DFT results

We ran rev-vdW-DF2 on Rh(CO)_ads → Rh_ads + CO_ads on rhodium (111) and found that its Rh-C bond length in the transition state (breaking bond) is 2.54 angstrom, its ν‡ (magnitude of the imaginary frequency, fixed slab) is 78 1/cm, its q_Bader(ads) at the TS is -0.12 e and its ZPE correction to Ea,fwd is -0.02 eV.